crystal, space group, method, reflectivity at 450 nm [%], reflectivity at 550 nm [%], reflectivity at 633 nm [%], reflectivity at 650 nm [%]
Ca2In9Sn, P4/mmm, DFT-r2SCAN, 82, 85, 86, 86
CaAu2Al, R-3m, DFT-r2SCAN, 46, 65, 70, 71
Ta7Ru6B8, P6/m, DFT-r2SCAN, 59, 57, 55, 56
ordered Ag2Te0.5Se0.5, Amm2, DFT-r2SCAN, 34, 31, 32, 33
Au4InGeSb2, Fmmm, DFT-r2SCAN, 83, 83, 77, 76
SrY5Ag6, Cmmm, DFT-r2SCAN, 37, 34, 52, 56
BaAg2Ga3, Cmcm, DFT-r2SCAN, 60, 62, 61, 61
CaZn7Al5, Imm2, DFT-r2SCAN, 77, 77, 77, 76
Sc2CoP, P2_1/m, DFT-r2SCAN, 51, 56, 57, 57
Ti2AuGa3, Imm2, DFT-r2SCAN, 47, 48, 49, 49
ordered Mg0.8Zn0.2Pt3, P4/mmm, DFT-r2SCAN, 66, 67, 63, 64
Ti5TaRu4, P4/mmm, DFT-r2SCAN, 59, 58, 57, 57